| compound | symmetry | case | method | remark | result |
|---|---|---|---|---|---|
| Ru2CuPtO8 | Immm | -1% (100) biaxial strain | LDA | - | density of states within about 0.4 eV of the Fermi level 0.630 states/eV per atom |
| LaScNi2Ga2 | C2/m | - | HSE06 | - | density of states within about 0.4 eV of the Fermi level 0.602 states/eV per atom |
| Y2HfP3 | I4/mmm | - | HSE06 | - | density of states within about 0.4 eV of the Fermi level 0.214 states/eV per atom; highest zone-centre vibration of the computed cell 341.2 cm⁻¹ |
| Au6Sn2BiSb3 | Amm2 | - | PBEsol | - | density of states within about 0.4 eV of the Fermi level 0.452 states/eV per atom; highest zone-centre vibration of the computed cell 146.8 cm⁻¹; energy of mixing from Au3SnSb2 and Au3SnBi2 in the I4/mmm structure 3.283 meV/atom |
| Ti6W3Ni2Pd | Immm | - | optPBE-vdW | - | density of states within about 0.4 eV of the Fermi level 0.683 states/eV per atom |
| Sr4Au6GaSi | Fmm2 | - | r²SCAN | - | density of states within about 0.4 eV of the Fermi level 0.439 states/eV per atom; highest zone-centre vibration of the computed cell 309.0 cm⁻¹ |
| V3Al | P4/mmm | - | WC | - | density of states within about 0.4 eV of the Fermi level 0.894 states/eV per atom |
| Nb2Mo3Si | Cmmm | - | r²SCAN | - | density of states within about 0.4 eV of the Fermi level 0.701 states/eV per atom; highest zone-centre vibration of the computed cell 307.2 cm⁻¹; energy of mixing from Nb5Si and Mo5Si in the Cmmm structure -44.26 meV/atom |
| La2Au | Pnnm | on the lattice of La2Ir | HSE06 | - | density of states within about 0.4 eV of the Fermi level 1.138 states/eV per atom |
| WPt4 | I4/m | - | PBEsol | - | density of states within about 0.4 eV of the Fermi level 0.818 states/eV per atom; shear modulus (Hill average) 125.6 GPa; Young's modulus (Hill average) 331.7 GPa; elastic constant C11 451.0 GPa; elastic constant C12 222.2 GPa; elastic constant C13 246.7 GPa |
| ordered NbSi0.5Ge0.5Se | P-4m2 | - | r²SCAN+D3(BJ) | - | density of states within about 0.4 eV of the Fermi level 0.421 states/eV per atom; highest zone-centre vibration of the computed cell 439.4 cm⁻¹ |
| NbW3Mo6 | Amm2 | - | r²SCAN+SOC | - | density of states within about 0.4 eV of the Fermi level 0.476 states/eV per atom |
| ordered BaZn2Al0.5Ga0.5Sn | Amm2 | - | GAM | - | density of states within about 0.4 eV of the Fermi level 0.366 states/eV per atom; energy of mixing from BaZn2AlSn and BaZn2GaSn in the I4mm structure -1.678 meV/atom |
| Fe6Sn3SiGe2 | Immm | - | HSE06 | - | density of states within about 0.4 eV of the Fermi level 0.191 states/eV per atom; energy of mixing from Fe2SnGe and Fe2SnSi in the Fm-3m structure 3.417 meV/atom |
| ordered HfSi0.75Ge0.25 | Pm | - | AM05 | - | density of states within about 0.4 eV of the Fermi level 0.270 states/eV per atom; energy of mixing from HfSi and HfGe in the Pnma structure 5.519 meV/atom |
| ordered AuPSe1.5S0.5 | Cm | - | rVV10 | - | density of states within about 0.4 eV of the Fermi level 0.222 states/eV per atom; highest zone-centre vibration of the computed cell 443.2 cm⁻¹ |
| ordered Hf0.5Zr0.5Mg5 | C2/m | - | r²SCAN+rVV10 | - | density of states within about 0.4 eV of the Fermi level 0.593 states/eV per atom; energy of mixing from HfMg5 and ZrMg5 in the Cmmm structure 0.335 meV/atom |
| ScCoC2 | Amm2 | - | r²SCAN | - | density of states within about 0.4 eV of the Fermi level 0.400 states/eV per atom |
| TlInS | P3m1 | - | LDA | doubtful | density of states within about 0.4 eV of the Fermi level 0.242 states/eV per atom |
| ordered Ti2Sn0.5Ge0.5AsTe2 | I-42m | - | rVV10 | - | density of states within about 0.4 eV of the Fermi level 0.640 states/eV per atom |
| Nb3WO8 | Pm-3m | +2.4% [111] uniaxial strain | r²SCAN+SOC | - | density of states within about 0.4 eV of the Fermi level 1.074 states/eV per atom; energy relative to the unstrained cell 2.524 meV/atom; uniaxial stress, positive in tension 3.930 GPa |
| Sc6Bi2SbS3 | C2/m | +1.6% [010] uniaxial strain | LDA (VWN) | - | density of states within about 0.4 eV of the Fermi level 0.521 states/eV per atom |
| PdAl5 | I4/mcm | - | r²SCAN | - | density of states within about 0.4 eV of the Fermi level 0.249 states/eV per atom |
| Zr3NbPd4Ga4 | Cm | - | r²SCAN | - | density of states within about 0.4 eV of the Fermi level 0.634 states/eV per atom; highest zone-centre vibration of the computed cell 238.4 cm⁻¹; energy of mixing from NbPdGa and ZrPdGa in the I4mm structure 11.28 meV/atom |